Q: What does PBEsol on rescaled r2SCAN geometries give for a substrate-free layer, 0.66 nm thick, parallel to the (112) plane of NbP (No. 109) (6 atomic layers thick, inequivalent surfaces, Nb termination on top) (remark: functionals differ widely on its moments)?
A: The highest atom-resolved magnetic moment is 0.00 μ_B.